Q: What does r2SCAN+rVV10 give for hexagonal Ca3AgAl3Ge2 (No. 189)?
A: The ρ is 3.63 g/cm3, the formation energy with respect to competing phases is 94 meV atom⁻¹, the crystal binding energy relative to isolated atoms is 3.70 eV/atom and the density of states at the Fermi energy is 0.27 per eV per atom.

Task: estimate the r2SCAN+rVV10 result for orthorhombic CaRhCu (No. 62).
Answer: bulk modulus 90 GPa